Simulation summary

crystal	system	functional	remark	vacuum-to-vacuum electrostatic potential step (top minus bottom, s = 0.27 Å) [V]	vacuum-to-vacuum electrostatic potential step (top minus bottom, s = 0.54 Å) [V]	vacuum-to-vacuum electrostatic potential step (top minus bottom, s = 0.82 Å) [V]	vacuum-to-vacuum electrostatic potential step (top minus bottom, s = 1.11 Å) [V]	vacuum-to-vacuum electrostatic potential step (top minus bottom, s = 1.4 Å) [V]	vacuum-to-vacuum electrostatic potential step (top minus bottom, s = 1.71 Å) [V]
2D Ga2Se3 monolayer of the α-In2Se3 structure type	at -4% biaxial strain, uniform polarization reversal at fixed lattice, starting with the fourfold metal below and sixfold above, s is the path length over all atoms	r2SCAN+rVV10	not checked against measurements	-1.39	-1.30	-1.21	-1.10	-0.94	-0.68